First-principles data

Crystal  Space group  Theory  Result  measured
NaSrVSiO6  F-43m  DFT-r2SCAN  density 4.78 g/cm^3; formation energy with respect to competing phases 193 meV atom⁻¹; crystal binding energy relative to isolated atoms 5.63 eV atom⁻¹  -
Ba₄Zr₃TeO₁₂  Im3̄m  DFT-r2SCAN  density 6.25 g/cm^3; formation energy with respect to competing phases 77 meV atom⁻¹; crystal binding energy relative to isolated atoms 6.22 eV atom⁻¹  -
Pb3MgSe2S2  I4/mmm  DFT-r2SCAN  density 6.88 g/cm^3; formation energy with respect to competing phases 116 meV atom⁻¹; crystal binding energy relative to isolated atoms 3.45 eV atom⁻¹  -
KLuMo2O8  Pbcn  DFT-r2SCAN  density 4.86 g/cm^3; formation energy with respect to competing phases -27 meV atom⁻¹; crystal binding energy relative to isolated atoms 5.88 eV atom⁻¹  -
Zn3ZrSb8O17  P1  r²SCAN+rVV10  density 5.84 g/cm^3; formation energy with respect to competing phases 51 meV atom⁻¹; crystal binding energy relative to isolated atoms 4.51 eV atom⁻¹  -
ScZrP2  P63/mmc  DFT-r2SCAN  density 4.43 g/cm^3; formation energy with respect to competing phases 35 meV atom⁻¹; crystal binding energy relative to isolated atoms 5.72 eV atom⁻¹; electronic DOS g(EF) 0.31 per eV per atom  -
CuTe  P3̄m1  r²SCAN+D4  density 6.73 g/cm^3; formation energy with respect to competing phases 16 meV atom⁻¹; electronic DOS g(EF) 0.53 per eV per atom  CuTe (orthorhombic, Pmmn): density = 7.09 g/cm³ (298 K)
Sr15LaBi12Br4  C2221  r²SCAN+rVV10  density 6.20 g/cm^3; formation energy with respect to competing phases 96 meV atom⁻¹; crystal binding energy relative to isolated atoms 3.45 eV atom⁻¹  -
TaMo  Pm-3m  DFT-r2SCAN  density 13.83 g/cm^3; formation energy with respect to competing phases -8 meV atom⁻¹; crystal binding energy relative to isolated atoms 6.99 eV atom⁻¹; electronic DOS g(EF) 0.57 per eV per atom  -
ScGa3S6  P-31c  DFT-r2SCAN  density 2.55 g/cm^3; formation energy with respect to competing phases 40 meV atom⁻¹; crystal binding energy relative to isolated atoms 4.15 eV atom⁻¹  -
Ba₃Zn₂Ga₄  P6̄2m  DFT-r2SCAN  density 5.28 g/cm^3; formation energy with respect to competing phases 28 meV atom⁻¹; crystal binding energy relative to isolated atoms 2.71 eV atom⁻¹; electronic DOS g(EF) 0.43 per eV per atom  -
LaPtGe2  Immm  DFT-r2SCAN  density 9.53 g/cm^3; formation energy with respect to competing phases 20 meV atom⁻¹; crystal binding energy relative to isolated atoms 5.33 eV atom⁻¹; electronic DOS g(EF) 0.31 per eV per atom  -
CuBTe2  I-42d  DFT-r2SCAN  density 6.32 g/cm^3; formation energy with respect to competing phases 146 meV atom⁻¹; crystal binding energy relative to isolated atoms 3.56 eV atom⁻¹  -
NaNi₂O₄  Pmmn  r²SCAN+U  density 4.41 g/cm^3; formation energy with respect to competing phases -8 meV atom⁻¹  -
Sc₂Ga₃HO₆F  P2/m  DFT-r2SCAN  density 3.56 g/cm^3; formation energy with respect to competing phases 50 meV atom⁻¹; crystal binding energy relative to isolated atoms 5.41 eV atom⁻¹  -
ZnAu2SiTe4  I-42m  DFT-r2SCAN  density 7.04 g/cm^3; crystal binding energy relative to isolated atoms 2.89 eV atom⁻¹; electronic DOS g(EF) 0.005 per eV per atom  -